DD-r2SCAN predicts that Zr on Sc's site next to a vacancy of O in cubic Sc2O3 (space group Ia-3) (in its lowest form at each charge) (remark: not checked against measurements) has a transition level above valence band (0/-1) of 5.97 eV, a pressure coefficient of the transition level's height above the valence band (0/-1) of 13 meV/GPa and a pressure coefficient of the transition level's depth below the conduction band (0/-1) of -4 meV/GPa.

LAK on r2SCAN geometries predicts that an O atom (bonded to 1 In, 1 Ga and 1 Zn; 3.04 Å from the defect) at an O vacancy with one H 4.2 Å away (charge -1; as H on metal; the missing O was bonded to 2 In, 1 Ga and 1 Zn; the metals nearest to the vacant site are In at 1.6 Å, In at 2.0 Å, Zn at 2.2 Å, Ga at 3.3 Å and Ga at 3.4 Å) in amorphous InGaZnO4 (a-InGaZnO4) (remark: such values missed their lab check; a learned potential made the glass; metals trap two of the electrons, and in HSE06 such forms are almost never as stable as charge +1) has a quadrupole coupling C_Q of ¹⁷O of 3.82 MHz.

HSE06-D3(BJ)//r2SCAN+rVV10 predicts that the reaction SnBr3* + F* + HBr(g) → SnBr4* + HF(g) at a top Sn atom (originally bonded to 6 F) on (001) facet of SnF4 (1.65 nm^2 surface supercell) (remark: not checked against measurements; a state may be metastable) has a reaction energy of the ligand's uptake of -0.17 eV.

HSE06 gives interstitial H near the HfSiO4/Si(001) interface (0.2 Å deep in a-HfSiO4 beyond interface no. 2 (lower Si(001) face), attached to 1 O at charge state +1, to 1 Si at charge state -1) (remark: one site in one model; shallow levels aren't counted; its depth differs with its charge) a stable charge with the Fermi level at the VBM of Si of 1 e and a stable charge with the Fermi level at the CBM of Si of -1 e.

r2SCAN with HSE06 band edges gives B incorporated on the O sublattice (BO) in rutile germanium dioxide (space group P4_2/mnm) (remark: an unsure finite-size correction) a zero phonon line (electron capture at charge +5) of 1.97 eV, a relaxation energy (electron capture at charge +5) of 1.01 eV, a mean phonon energy (electron capture at charge +5) of 47 meV, a lower bound on the Huang Rhys factor (electron capture at charge +5) of 21.3, a classical barrier to nonradiative capture (electron capture at charge +5) of 0.23 eV and an emission width at 300 K (electron capture at charge +5) of 0.60 eV.

r2SCAN ΔSCF on r2SCAN+rVV10 geometries gives a surface O atom (bonded to 4 Zn; 1.7 Å below the adsorbate-free surface's top heavy atom) beside reacted XeF2 (split into FXe (on O) and F (on Zn)) on fluorinated wurtzite ZnO(10-10) with 11.9 F per nm² (θ = 0.75 nm⁻²) (remark: its lab check passed, but had no case like this; the surface is metastable, as it has a lower form; other products may be lower) a core-level O 1s binding energy (from the vacuum level of the adsorbate-free surface, calibrated to one measured line) of 537.09 eV, a core-level O 1s binding-energy shift (relative to the substrate's own line) of -0.09 eV, an initial-state part of the O 1s shift (relative to the substrate's own line) of -0.21 eV and a final-state (screening) part of the O 1s shift (relative to the substrate's own line) of 0.12 eV.

optB88-vdW//rev-vdW-DF2 gives Zn(C2H5)(acac)(ads) → Zn(C2H5)(ads) + acac(ads) on Co(0001) (acac: acetylacetonate) (remark: the same calculation in rev-vdW-DF2 missed its lab check; the path may not begin at the reactant's pose; no saddle, as the path falls straight to the products; the top lies below the separated reactants or products) an energy of the proposed path's top relative to the gas-phase reactant of -1.77 eV.

r2SCAN+rVV10 predicts that a surface O atom (bonded to H and 2 Hf; donating an H bond to Br; 0.2 Å below the adsorbate-free surface's top heavy atom) beside reacted HBr (split into Br (on Hf) and H (on O)) on hydroxylated (001) surface of monoclinic HfO2 with 7.6 bridging OH groups per nm² (θ = 0.95 nm⁻²) (remark: other products may be lower) has a bond length O-H of 0.97 Å, a shortest bond length O-Hf of 2.10 Å, a longest bond length O-Hf of 2.16 Å and a hydrogen-bond length from H to its acceptor (donated to Br) of 2.43 Å.

PBEsol with a finer k-mesh on r2SCAN+rVV10 geometries predicts that a shorted capacitor of polar (Pca21) Hf0.5Zr0.5O2 (001) between W(110) electrodes (8 cation planes thick, ordered alloy, bcc W strained to fit the film, abrupt single-domain model, polarization counted from cubic fluorite, polarized from bottom to top, with one added O atom between cation planes 1 and 2 from the bottom, one per 79 Å², neutral cell) (remark: not checked against measurements) has a formation energy of the added O (relative to O2 at 0 K, uncorrected) of -0.95 eV.

r2SCAN+rVV10//rev-vdW-DF2 gives CH3CH2CH3 on the (111) surface of platinum (remark: the same calculation in rev-vdW-DF2 missed its lab check on binding energies) a harmonic free energy of adsorption at 10 Pa (200 °C) of 0.51 eV, a harmonic free energy of adsorption at 10 Pa (300 °C) of 0.73 eV and a harmonic free energy of adsorption at 10 Pa (400 °C) of 0.94 eV.

r2SCAN+rVV10 predicts that a single hydrogen atom on a suspended graphene membrane with one six-membered ring removed and the 6 pore-rim atoms replaced by oxygen (in its as-landed position) has a distance from the sheet's mid-plane of 1.39 Å, a Bader charge of H of 0.07 e, a magnetic moment in the PAW sphere of H of 0.02 μB, a shortest distance from the guest H to the sheet's C of 1.11 Å, a largest displacement of an atom of the sheet of 0.42 Å and a net spin moment of 1 μB.

PBEsol on HSE06 geometries predicts that Tc on Al's site in α-Al2O3 (space group R-3c) (charge +3, spin 1/2, about C1 symmetry, nucleus: Tc with 6 O at 1.76 to 1.97 Å, part of the defect and with the most spin) (remark: not checked against measurements) has a quadrupole coupling eQVzz/h of ⁹⁹Tc of -34.2 MHz.

ωB97M-V//ωB97X-D3(BJ) predicts that the gas-phase protolysis MgCp2 + N2H4 → Mg(NH2NH)Cp + CpH has a Eckart tunneling factor at the highest transition state (100 °C) of 1, a Eckart tunneling factor at the highest transition state (200 °C) of 1, a Eckart tunneling factor at the highest transition state (300 °C) of 1 and a Eckart tunneling factor at the highest transition state (400 °C) of 1.

r2SCAN+rVV10//rev-vdW-DF2 gives Ni(iPr-amd)2* → Ni(CH3CH(CH2)NC(CH3)NCH(CH3)CH3)(iPr-amd)* + H* on Al/Ni-terminated NiAl(110) with 3.0 C2H5 per nm² preadsorbed (1.64 nm² cell, iPr-amd: N,N'-diisopropylacetamidinate) (remark: the same calculation in rev-vdW-DF2 missed its lab check on clean surfaces' barriers; the surface itself rearranges; the clean surface was searched harder than the layer; it binds differently on the clean surface) an energy of the transition state less that on the clean surface, both relative to the gas of 1.60 eV.

r2SCAN+rVV10 gives the band of the bend of SiH bonded to three Si (2 modes per cell) at the reacting site after the step Ge2H6(g) → Ge2H5* + H* (at neighbouring atoms of two dimers in one row (bare Si and bare Ge)) on bare silicon (001) surface with a 2×1 reconstruction (supercell cross-section 2.4 nm²) (remark: the product may have lower forms) a harmonic wavenumber of the band's lowest mode of 618 cm-1 and a harmonic wavenumber of the band's highest mode of 635 cm-1.

HSE06 on r2SCAN geometries predicts that an O atom (bonded to 1 In, 1 Ga and 2 Zn; 3.95 Å from the defect) at interstitial H (charge +1; as a hydroxyl; nearest metals Zn at 2.4 Å, Zn at 2.4 Å, Zn at 2.6 Å, Ga at 2.8 Å and Zn at 2.8 Å) in amorphous oxide with a metal composition of In:Ga:Zn = 1:3:6 (remark: such values missed their lab check; a learned potential made the glass; includes a lasting rearrangement of the glass) has a quadrupole coupling C_Q of ¹⁷O of -4.52 MHz.